DFT results

Mg2HgZn2O5 in R3m by HSE06 => mean atomic volume 12.8 A^3/atom